compound  symmetry  case  method  work function [eV]
YIrO₅  C2/c  (001)-oriented surface, outermost layer O, subsurface O and Ir  DFT-r2SCAN  6.66
V₃Fe  Pm3̄n  (100)-oriented surface, outermost layer V₂Fe, subsurface V  DFT-r2SCAN  4.61
TiTaO₄  Cmmm  (110)-oriented surface, outermost layer O, subsurface Ti  DFT-r2SCAN  4.57
HgGeTe  P3m1  (101̄0)-oriented surface, outermost layer half a plane of Ge, subsurface Hg  r2SCAN+rVV10  4.23
W₃Fe₃N  Fd3̄m  (111)-oriented surface, outermost layer 3 Fe, subsurface 3 W  DFT-r2SCAN  4.47
HfRhGa  P6̄2m  (112̄0)-oriented surface, outermost layer half a plane of Ga, subsurface 2 Hf  DFT-r2SCAN  3.74
Mn₂Au  I4/mmm  (110)-oriented surface, outermost layer Mn₂Au, subsurface Mn₂Au  DFT-r2SCAN  4.59
AgSn₂Sb₃  Cc  (010)-oriented surface, outermost layer AgSnSb₂, subsurface Sn₂Sb₂  r2SCAN+rVV10  4.57